Computed values

Crystal & Symmetry & System & Method & Result & observed \\
\hline
InAlSe2 & R3m & - & r2SCAN+rVV10 & density 4.61 g/cm³; energy above competing phases 116 meV/atom; cohesive energy 3.67 eV/atom & - \\
rhombohedral NaTlO & R3m, No. 160 & - & r2SCAN+rVV10 & density 7.34 g/cm³; energy above competing phases -22 meV/atom; cohesive energy 3.20 eV/atom & - \\
tetragonal NaNiSe & P4/nmm, No. 129 & - & r²SCAN & density 5.01 g/cm³; energy above competing phases 145 meV/atom; cohesive energy 3.36 eV/atom; states at Fermi level 0.22 per eV per atom & - \\
rhombohedral ZnB2N2 & R-3m, No. 166 & - & r2SCAN+rVV10 & density 3.59 g/cm³; cohesive energy 5.84 eV/atom; states at Fermi level 0.067 per eV per atom & - \\
monoclinic Ni2Zn3 & P21/m, No. 11 & - & r²SCAN & density 8.70 g/cm³; energy above competing phases 30 meV/atom; cohesive energy 2.95 eV/atom; states at Fermi level 0.34 per eV per atom & - \\
tetragonal SrAu2O2 & I41/amd, No. 141 & - & r²SCAN & density 9.73 g/cm³; energy above competing phases 158 meV/atom; cohesive energy 4.10 eV/atom & - \\
trigonal HfOs2P2 & P-3m1, No. 164 & - & r²SCAN & density 13.08 g/cm³; energy above competing phases 138 meV/atom; cohesive energy 6.49 eV/atom; states at Fermi level 0.47 per eV per atom & - \\
RbCuO & I4/mmm & - & r2SCAN+rVV10 & density 4.30 g/cm³; energy above competing phases -55 meV/atom; cohesive energy 3.68 eV/atom & - \\
cubic LiRuGa2 & Fm-3m, No. 225 & - & r²SCAN & density 7.61 g/cm³; energy above competing phases 50 meV/atom; cohesive energy 3.74 eV/atom; states at Fermi level 0.39 per eV per atom & - \\
orthorhombic Y2MgCdSn2 & Immm, No. 71 & spin-restricted & r²SCAN & density 6.01 g/cm³; states at Fermi level 0.296 per eV per atom & - \\
Na3AlF6 & R-3 & - & r2SCAN+rVV10 & density 2.84 g/cm³; energy above competing phases 12 meV/atom; cohesive energy 4.67 eV/atom & Na3AlF6 (cryolite, P21/c): density 3 g/cm³ \\
AuCu3-type ScIn3 & Pm-3m & - & r²SCAN & density 7.14 g/cm³; cohesive energy 3.20 eV/atom; states at Fermi level 0.52 per eV per atom & - \\
Rb4KBi2 & R-3m & - & r2SCAN+rVV10 & density 4.00 g/cm³; energy above competing phases 1 meV/atom; cohesive energy 1.82 eV/atom & - \\
hexagonal Zn3Ga2Al & P63/mmc, No. 194 & - & r²SCAN & density 6.44 g/cm³; cohesive energy 2.20 eV/atom; states at Fermi level 0.345 per eV per atom & - \\
Na5As2H & Cmc21 & - & r²SCAN & density 2.35 g/cm³; energy above competing phases 16 meV/atom; cohesive energy 2.16 eV/atom & - \\
cubic YAu7 & Fm-3m, No. 225 & spin-restricted & r²SCAN & density 16.30 g/cm³; cohesive energy 3.76 eV/atom; states at Fermi level 0.22 per eV per atom & - \\
LaPtGe & P-6m2 & - & r²SCAN & density 9.78 g/cm³; energy above competing phases 30 meV/atom; cohesive energy 5.67 eV/atom; states at Fermi level 0.74 per eV per atom & - \\
trigonal Na2HfF6 & P-3m1, No. 164 & - & r²SCAN & density 4.37 g/cm³; energy above competing phases 117 meV/atom; cohesive energy 5.08 eV/atom & - \\
orthorhombic Y2Th2FeC3 & Immm, No. 71 & - & r²SCAN & density 7.81 g/cm³; cohesive energy 6.29 eV/atom; states at Fermi level 0.375 per eV per atom & - \\
rhombohedral SnP2S6 & R3, No. 146 & - & r2SCAN+rVV10 & density 3.05 g/cm³; energy above competing phases -47 meV/atom & - \\
tetragonal BaSrNi4P4 & P4/mmm, No. 123 & - & r²SCAN & density 5.52 g/cm³; energy above competing phases 2 meV/atom; cohesive energy 4.48 eV/atom; states at Fermi level 0.63 per eV per atom & - \\
rhombohedral BaHoCo2O6 & R3, No. 146 & - & GGA-PBEsol & density 7.82 g/cm³; states at Fermi level 0.92 per eV per atom & - \\
monoclinic TaNiPt2 & P21, No. 4 & - & r²SCAN & density 18.01 g/cm³; cohesive energy 6.64 eV/atom; states at Fermi level 0.40 per eV per atom & - \\
tetragonal LuBi2AuO4 & P4/mmm, No. 123 & - & r²SCAN & density 10.78 g/cm³; energy above competing phases 55 meV/atom; cohesive energy 4.78 eV/atom & - \\